rev-vdW-DF2 predicts that Ta3AlC2 (space group P63/mmc) has a DOS within ~0.4 eV of E_F of 0.194 states/eV per atom.
HISS gives Cd substituting for Zn (14-fold site) in Cu4Zn8Sn (space group C2/m) (1 in 16) a DOS within ~0.4 eV of E_F of 0.239 states/eV per atom.
PBEsol predicts that Ta2RhCo (space group Pmmm) has a DOS within ~0.4 eV of E_F of 0.902 states/eV per atom, a G_H of 54.27 GPa, an aggregate Young's modulus Y (VRH) of 151.9 GPa, an isotropic Poisson ratio (VRH) of 0.399, a longitudinal wave velocity of the polycrystalline aggregate of 4.656 km/s and an aggregate shear-wave velocity V_S of 1.906 km/s.
LDA predicts that Pt2ZrMg (space group Cmcm, no. 63) has a DOS within ~0.4 eV of E_F of 0.542 states/eV per atom.